First-principles data

Task: estimate the PBEsol ΔSCF on r2SCAN+rVV10 geometries result for a surface Al atom (bonded to 4 O; 2.4 Å below the adsorbate-free surface's top heavy atom) beside reacted SiCl4 (split into Cl2Si (on O) and 2 × Cl (on Al)) on clean a-Al₂O₃ slab (coverage 0.90 per nm²) (remark: its lab check passed, but had no case like this; one small patch, and a learned potential made the glass; other products may be lower).
Answer: Al 2p3/2 core-level shift with respect to the substrate line 0.60 eV